Simulation summary

W(NtBu)2(NMe2)2 adsorbed on Ru(0001), with a full layer of H in fcc hollows, associative (non-dissociative) adsorption at 0.63 nm⁻²; rev-vdW-DF2 (remark: not checked against measurements); adsorption energy, negative when adsorption is favourable: -0.84 eV
SiH3Cl on H-terminated Si(111), all top-layer Si dangling bonds capped by H, associative (non-dissociative) adsorption at 0.87 nm⁻²; ωB97M-V//r2SCAN+rVV10 (remark: not checked against measurements); adsorption energy, negative when adsorption is favourable: -0.24 eV
NbF5 adsorbed on Si-terminated NbSi2(10-12); RPBE//rev-vdW-DF2 (remark: the same calculation in rev-vdW-DF2 missed its lab check); surface binding energy of the adsorbate, E_b (negative if bound): 0.67 eV; energy of formation from Nb(s), HF(g) and H2(g): -3.98 eV
GaCl3 adsorbed on hydroxylated α-Al2O3(0001), with 15.3 bridging OH per nm², coverage 0.73 per nm², intact; HSE06-D3//r2SCAN+rVV10 (remark: not checked against measurements; counts from the monomer, though the vapour can be largely dimers); adsorption energy, negative when adsorption is favourable: -2.26 eV
imidazole adsorbed on bare θ-TaN(0001), ending in Ta, associative (non-dissociative) adsorption at 1.12 nm⁻²; r2SCAN+rVV10 (remark: this method missed its lab check; the surface is metastable, as it has a lower form); adsorption energy, negative when adsorption is favourable: -3.83 eV
SiBr2I2/C49-TiSi2(021) (Si-terminated, a < c < b); r2SCAN+rVV10//rev-vdW-DF2 (remark: the same calculation in rev-vdW-DF2 missed its lab check; some starts fell apart, so it may be short-lived); surface binding energy of the adsorbate, E_b (negative if bound): -0.56 eV; formation energy relative to HBr(g), SiH4(g), HI(g) and H2(g): -3.49 eV
Si(CH3)3(OC(CH3)(CHC(CH3)(O))) adsorbate on the (111) surface of iridium; RPBE//rev-vdW-DF2 (remark: the same calculation in rev-vdW-DF2 missed its lab check); surface binding energy of the adsorbate, E_b (negative if bound): 0.27 eV; formation energy relative to CH4(g), H2O(g), SiH4(g) and H2(g): 7.34 eV
HF adsorbed on fluorinated rutile TiO2(110), with 5.2 terminal F and 5.2 bridging F per nm², coverage 0.87 per nm², intact; RPA@PBEsol//r2SCAN+rVV10 (remark: not checked against measurements; depends on the slab's thickness; the surface is metastable, as it has a lower form); adsorption energy, negative when adsorption is favourable: -0.17 eV
AlCl3* on hexagonal La2O3(0001) hydroxylated to 10.0 OH per nm², associative (non-dissociative) adsorption at 0.83 nm⁻²; RPBE-D3//r2SCAN+rVV10 (remark: not checked against measurements; partly dissociated, with a bond stretched by over 18%; one of several forms of this termination; counts from the monomer, though the vapour can be largely dimers; the surface is metastable, as it has a lower form; a bond of the surface opens); adsorption energy, negative when adsorption is favourable: -3.34 eV
NH3 adsorbed on hydroxylated monoclinic HfO2(-111), with 2.3 terminal OH, 2.3 bridging OH and 2.3 H2O per nm², coverage 0.76 per nm², intact; RPBE-D3//r2SCAN+rVV10 (remark: not checked against measurements); adsorption energy, negative when adsorption is favourable: -1.00 eV
SiH4 adsorbed on bare TiC(100), coverage 0.82 per nm², intact; vdW-DF2 (remark: the same calculation in r2SCAN+rVV10 missed its lab check; at best metastable, as a reacted form is lower in r2SCAN+rVV10); adsorption energy, negative when adsorption is favourable: -0.04 eV
atomic O adsorbed on bare Ge(111), with adatoms and rest atoms (2×2), at an adsorbate coverage of 0.60 per square nanometre; ωB97M-V//r2SCAN+rVV10 (remark: the same calculation in r2SCAN+rVV10 missed its lab check); adsorption energy, negative when adsorption is favourable: -5.53 eV; adsorption energy referenced to half a gas-phase O2 molecule: -2.86 eV
MoO2Cl2 adsorbed on GaN(0001), with NH2 on three in four of the top Ga atoms and NH3 on the rest, coverage 0.95 per nm², intact; r2SCAN+rVV10 (remark: not checked against measurements; the slab has an unscreened polarization field); adsorption energy, negative when adsorption is favourable: -0.68 eV
atomic O adsorbed on dried amorphous SiO2, with strained, exposed Si and 1.4 free OH per nm², at an adsorbate coverage of 0.69 per square nanometre; ωB97M-V//r2SCAN+rVV10 (remark: the same calculation in r2SCAN+rVV10 missed its lab check; one small patch, and a learned potential made the glass; the surface is metastable, as it has a lower form; a bond of the surface opens); adsorption energy, negative when adsorption is favourable: -2.36 eV; adsorption energy referenced to half a gas-phase O2 molecule: 0.32 eV
MoO2Cl2(ads) on Mo(321); rev-vdW-DF2 (remark: this method missed its lab check; some starts fell apart, so it may be short-lived); surface binding energy of the adsorbate, E_b (negative if bound): -6.17 eV; reaction energy to form it from solid molybdenum and gaseous HCl, H2O and H2: -6.67 eV
Ru(EtCp)2 adsorbed on β-Si3N4(0001) with 6.0 NH2 and 6.0 NH per nm², associative (non-dissociative) adsorption at 0.67 nm⁻²; RPBE-D3//r2SCAN+rVV10 (remark: not checked against measurements); adsorption energy, negative when adsorption is favourable: -0.80 eV
SiHCl3 adsorbed on Ni/Si-terminated NiSi(111) precovered with 2.6 Si per nm², 1.16 nm² cell; rev-vdW-DF2 (remark: this method missed its lab check on clean surfaces); surface binding energy of the adsorbate, E_b (negative if bound): -0.40 eV; adsorption energy difference from the bare surface (positive if weaker): 0.00 eV
atomic Cl on Cl-precovered Rh(111) (4.0 Cl/nm²), lateral cell area: 1.01 nm²; rev-vdW-DF2 (remark: this method missed its lab check on clean surfaces); surface binding energy of the adsorbate, E_b (negative if bound): -3.26 eV; adsorption energy difference from the bare surface (positive if weaker): 0.34 eV
SF4 adsorbed on Si0.5Ge0.5(100)-(2×1), with one H on each dimer atom, coverage 0.82 per nm², intact; HSE06-D3//r2SCAN+rVV10 (remark: not checked against measurements; one random arrangement of the alloy; at best metastable, as a reacted form is lower in r2SCAN+rVV10); adsorption energy, negative when adsorption is favourable: -0.30 eV
Cl2 adsorbed on single-layer MoS2 without a substrate, associative (non-dissociative) adsorption at 0.72 nm⁻²; r2SCAN+rVV10 in VASP (remark: not checked against measurements); adsorption energy, negative when adsorption is favourable: -0.26 eV
1-dimethylamino-2-propanol adsorbed on bare Cu(111), associative (non-dissociative) adsorption at 1.14 nm⁻²; rev-vdW-DF2 (remark: the same calculation in r2SCAN+rVV10 missed its lab check); adsorption energy, negative when adsorption is favourable: -0.78 eV
InEt3 adsorbed on bare β-Ga2O3(010), associative (non-dissociative) adsorption at 0.73 nm⁻²; RPBE-D3//r2SCAN+rVV10 (remark: not checked against measurements; partly dissociated, with a bond stretched by over 18%; the surface is metastable, as it has a lower form; at best metastable, as a reacted form is lower in r2SCAN+rVV10; a bond of the surface opens); adsorption energy, negative when adsorption is favourable: -2.16 eV
Al(CH3)3 on Al/Sc-terminated Al3Sc(111) at an initial Al adatom coverage of 16.4 × 10¹⁴ cm⁻², lateral cell area: 1.16 nm²; RPBE//rev-vdW-DF2 (remark: the same calculation in rev-vdW-DF2 missed its lab check on clean surfaces; the surface itself rearranges; an adsorbed state may be short-lived); surface binding energy of the adsorbate, E_b (negative if bound): -0.50 eV; adsorption energy difference from the bare surface (positive if weaker): -0.30 eV
Ru(EtCp)2 adsorbed on bare AlN(10-10), associative (non-dissociative) adsorption at 0.59 nm⁻²; r2SCAN+rVV10 in VASP (remark: not checked against measurements; partly dissociated, with a bond stretched by over 18%); adsorption energy, negative when adsorption is favourable: -1.63 eV
CH3CCH(ads) on Co(0001); optB88-vdW//rev-vdW-DF2 (remark: the same calculation in rev-vdW-DF2 missed its lab check); surface binding energy of the adsorbate, E_b (negative if bound): -2.65 eV; ΔE_form (ref. CH4(g) and H2(g)): 2.12 eV
MoOBr adsorbed on the Si-terminated (10-11) surface of hexagonal MoSi2; rev-vdW-DF2 (remark: this method missed its lab check); surface binding energy of the adsorbate, E_b (negative if bound): -5.55 eV; reaction energy to form it from solid molybdenum and gaseous HBr, H2O and H2: -2.16 eV
CH3C(CH2)CH3 on Al/Ni-terminated NiAl(110); r2SCAN+rVV10//rev-vdW-DF2 (remark: the same calculation in rev-vdW-DF2 missed its lab check); surface binding energy of the adsorbate, E_b (negative if bound): -0.55 eV; ΔE_form (ref. CH4(g) and H2(g)): 3.15 eV